Simulation summary

| Compound | System | Method | Remark | Thermodynamic charge transition level ε(+2/0) referenced to the GaAs valence band maximum [eV] | Thermodynamic charge transition level ε(0/-2) referenced to the GaAs valence band maximum [eV] |
|---|---|---|---|---|---|
| an As vacancy with added F near the interface of Al2O3 on Ga-terminated GaAs(001) | 1.7 Å into the GaAs from interface 1, the upper cation-terminated (001) face of GaAs against Al2O3 | HSE06 | one site in one model; includes a wider rearrangement of the stack; its depth differs with its charge; this method missed its lab check | 0.23 | 1.12 |